{"formula": "decomposition of surface-bound CH2CHCH(CH2)O to surface-bound CH2CH(O)CHCH and hydrogen adatom on Mo(110)", "xc": "rev-vdW-DF2", "remark": "not checked against measurements", "energy of reaction with all species adsorbed separately [eV]": -0.62}
{"formula": "decomposition of surface-bound SiHF3 to surface-bound SiF3 and hydrogen adatom on Ir(111)", "xc": "rev-vdW-DF2", "remark": "not checked against measurements", "energy of reaction with all species adsorbed separately [eV]": -1.51}
{"formula": "the reaction RuO(Me-amd)* → Ru(Me-amd)* + O* on Ru(10-15)", "case": "Me-amd: N,N'-dimethylacetamidinate", "xc": "rev-vdW-DF2", "remark": "this method puts whole depositions too far uphill", "energy of reaction with all species adsorbed separately [eV]": -0.20}
{"formula": "the reaction TaBr2* → TaBr* + Br* on N-terminated ε-TaN(10-11)", "xc": "RPBE//rev-vdW-DF2", "remark": "this method puts whole depositions too far uphill", "energy of reaction with all species adsorbed separately [eV]": -0.39}
{"formula": "the reaction CH3CH(CH)NC(CH3)N* → CH3CH(C)NC(CH3)N* + H* on Co(0001)", "xc": "RPBE//rev-vdW-DF2", "remark": "not checked against measurements", "energy of reaction with all species adsorbed separately [eV]": -0.41}
{"formula": "the reaction Mo(NH2)F3* → Mo(HF)(NH)F2* on Mo/N-terminated β-Mo2N(001)", "xc": "optB88-vdW//rev-vdW-DF2", "remark": "this method puts whole depositions too far uphill", "energy of reaction with all species adsorbed separately [eV]": 2.17}
{"formula": "CH3I* → CH3* + I* step on the Ni-terminated δ-Ni2Si(100) slab (axes b < a < c)", "xc": "optB88-vdW//rev-vdW-DF2", "remark": "not checked against measurements", "energy of reaction with all species adsorbed separately [eV]": -1.20}
{"formula": "Rh(111) with 4.0×10¹⁴ Cl/cm² on its terrace", "case": "etch step *RhCl2 + *Cl → RhCl3(g) (the Rh is an adatom, and takes Cl from the terrace), 0.99 nm² slab cell", "xc": "RPBE//r2SCAN+rVV10", "remark": "not checked against measurements; its electronic state is in doubt; r2SCAN+rVV10's magnetism here may be an artefact; the open-shell product is less sure", "ΔE_rxn including desorption of the products [eV]": 2.76, "E_des of the gaseous product [eV]": 2.54, "ΔE_des of the volatile product from its most stable adsorbed configuration located [eV]": 2.73}
{"formula": "anatase TiO2(001) with a terminal hydroxyl coverage of 4.7 OH/nm²", "case": "reaction O-H* + (O)2Ti(OiPr)2* → (O)3Ti(OiPr)* + iPrOH (later ligand exchange; following O-H* + Ti(OiPr)4 → O-Ti(OiPr)3* + iPrOH and then O-H* + O-Ti(OiPr)3* → (O)2Ti(OiPr)2* + iPrOH; the grafted Ti is bonded to two O of the surface), in-plane supercell area 1.28 nm²", "xc": "ωB97M-V//r2SCAN+rVV10", "remark": "not checked against measurements", "reaction energy to the separated products at the best site found [eV]": 0.95}
{"formula": "dried a-SiO2 with strained, exposed Si sites and 1.4 free OH/nm²", "case": "reaction O-H* + SiHCl3 → O-SiHCl2* + HCl, in-plane cell area 1.45 nm²", "xc": "rev-vdW-DF2//r2SCAN+rVV10", "remark": "not checked against measurements; one patch of a glass that a learned potential made; the slab has a lower form", "reaction energy to the adsorbed products, relative to the separated reactants [eV]": -0.71, "ΔE_r for non-interacting reactants going to non-interacting products [eV]": -0.48, "by-product desorption energy [eV]": 0.23}
{"formula": "the reaction COOH* → CO* + OH* on Si-terminated TaSi2(10-12)", "xc": "rev-vdW-DF2", "remark": "not checked against measurements", "energy of reaction with all species adsorbed separately [eV]": -0.90}
{"formula": "OH- and NH-terminated β-Si3N4(0001) (6.0 OH/nm², 6.0 NH/nm²)", "case": "reaction O-H* + RuCpEt(CO)2 → O-RuEt(CO)2* + CpH (RuCpEt(CO)2 = dicarbonyl(cyclopentadienyl)(ethyl)ruthenium), in-plane cell area 1.50 nm²", "xc": "HSE06-D3(BJ)//r2SCAN+rVV10", "remark": "not checked against measurements; the slab has a lower form", "reaction energy to the adsorbed products, relative to the separated reactants [eV]": 0.29, "ΔE_r for non-interacting reactants going to non-interacting products [eV]": 1.22, "by-product desorption energy [eV]": 0.94}